With SOGGA, we obtain for MgZr<sub>4</sub>Rh<sub>5</sub> (P4/mmm) (remark: doubtful: it includes the strain energy of another functional's geometry) an enthalpy of formation of -0.71 eV per atom.
With SevenNet-l3i5 (machine-learned potential), we obtain for Tm<sub>2</sub>Ni<sub>2</sub>Al (Immm) an enthalpy of formation of -0.61 eV per atom.
Calculations on AsP (C2/m) with HSE06+D3(BJ) (remark: doubtful: it includes the strain energy of another functional's geometry) yield an enthalpy of formation of 0.14 eV per atom.
Calculations on Sc<sub>5</sub>As<sub>3</sub>Se<sub>3</sub> (Pmm2) with r2SCAN yield an enthalpy of formation of -1.34 eV per atom.
With PBEsol, we obtain for MgPd<sub>2</sub>Sb (Fm-3m) an enthalpy of formation of -0.61 eV per atom.
With PBEsol, we obtain for YbNi2Ge2 (I4/mmm) an enthalpy of formation of -0.65 eV per atom.
Calculations on ordered Ba<sub>0.75</sub>Sr<sub>0.25</sub> (C2/m) with PBEsol (remark: doubtful: it relaxed to a cell whose proportions differ from the given one's by over 8%) yield an enthalpy of formation of 0.02 eV per atom.
With HSE06, we obtain for MnFe<sub>2</sub>PtNi<sub>2</sub> (Pm) (remark: doubtful: it includes the strain energy of another functional's geometry) an enthalpy of formation of -0.27 eV per atom.
As measured, Sb2Se3 (Pnma) has a formation enthalpy of -30.5 kcal/mol, or -0.265 eV/atom (298 K, high-temperature calorimetry). Calculations on Sb2Se3 (P21/m) with optB88-vdW (remark: doubtful: it includes the strain energy of another functional's geometry) yield an enthalpy of formation of -0.18 eV per atom.
Calculations on NaMg2AlSe2S2 (Fmm2) with PBEsol yield an enthalpy of formation of -1.19 eV per atom.
With r2SCAN, we obtain for YRuO<sub>3</sub> (Pnma) an enthalpy of formation of -2.45 eV per atom.
Calculations on Ti<sub>2</sub>VGe<sub>2</sub> (P4/mbm) with HSE06 (remark: doubtful: it includes the strain energy of another functional's geometry) yield an enthalpy of formation of -0.64 eV per atom.
Calculations on Hf<sub>2</sub>Ni<sub>2</sub>Au (P4/mbm) with HSE06 (remark: doubtful: it includes the strain energy of another functional's geometry) yield an enthalpy of formation of -0.60 eV per atom.
With TM, we obtain for CoGa<sub>2</sub>Al<sub>6</sub> (Immm) (remark: doubtful: it includes the strain energy of another functional's geometry) an enthalpy of formation of -0.09 eV per atom.
With r2SCAN, we obtain for Au<sub>2</sub>CdSiSe<sub>4</sub> (Pmn2<sub>1</sub>) an enthalpy of formation of -0.33 eV per atom.
With r2SCAN+SOC, we obtain for Sr<sub>2</sub>GaSbP (P2<sub>1</sub>/m) (remark: doubtful: it includes the strain energy of another functional's geometry) an enthalpy of formation of -0.98 eV per atom.
Calculations on CoAgCu<sub>2</sub> (R3m) with PBEsol yield an enthalpy of formation of 0.23 eV per atom.
Calculations on ScTi3 (Pmmn) with r2SCAN yield an enthalpy of formation of 0.05 eV per atom.
When BaMg2 (P63/mmc) is measured, the formation enthalpy is -6.4 kJ/mol (MgZn2 type (C14), 298 K). With r2SCAN, we obtain for BaMg<sub>2</sub> (P6<sub>3</sub>/mmc) an enthalpy of formation of -0.09 eV per atom.
Calculations on ordered LaAs<sub>0.5</sub>Sb<sub>0.375</sub>P<sub>0.125</sub> (I4/mmm) with PET-MAD-S 1.6 (machine-learned potential) yield an enthalpy of formation of -1.67 eV per atom.
With r2SCAN, we obtain for Zr<sub>2</sub>N (I4<sub>1</sub>/amd) an enthalpy of formation of -1.38 eV per atom.
With PBEsol, we obtain for Ti2TaSi6 (C222) an enthalpy of formation of -0.65 eV per atom.
With PBEsol, we obtain for Sr<sub>8</sub>Bi<sub>3</sub>SbO<sub>2</sub> (Amm2) an enthalpy of formation of -1.56 eV per atom.
With rev-vdW-DF2, we obtain for Mn<sub>3</sub>Ge (Pm-3m) (remark: doubtful: it includes the strain energy of another functional's geometry) an enthalpy of formation of -0.03 eV per atom.
Calculations on Sn2GeC (C2/m) with PET-OMAD-S (machine-learned potential) yield an enthalpy of formation of 0.51 eV per atom.
With rev-vdW-DF2, we obtain for RuCuAl<sub>4</sub> (P4/nbm) (remark: doubtful: it includes the strain energy of another functional's geometry) an enthalpy of formation of -0.28 eV per atom.
Calculations on Ti<sub>5</sub>MoZn<sub>4</sub> (P4/mmm) with r2SCAN yield an enthalpy of formation of -0.23 eV per atom.
With SevenNet-l3i5 (machine-learned potential), we obtain for V<sub>2</sub>CrMo<sub>3</sub>Mn<sub>6</sub> (I4mm) an enthalpy of formation of -0.15 eV per atom.
With r2SCAN, we obtain for MnFe3Ni2 (P4mm) (remark: doubtful: it relaxed to a cell whose proportions differ from the given one's by over 8%) an enthalpy of formation of -0.05 eV per atom.
Calculations on CaPd2Sn (P63/mmc) with vdW-DF-C09 (remark: doubtful: it includes the strain energy of another functional's geometry) yield an enthalpy of formation of -0.73 eV per atom.
Calculations on La<sub>3</sub>ZnIn<sub>2</sub> (P-3m1) with PET-MAD-S 1.6 (machine-learned potential) yield an enthalpy of formation of -0.51 eV per atom.
With PET-OMat-S (machine-learned potential), we obtain for FeCo<sub>3</sub>Pd<sub>2</sub> (P-3m1) an enthalpy of formation of 0.09 eV per atom.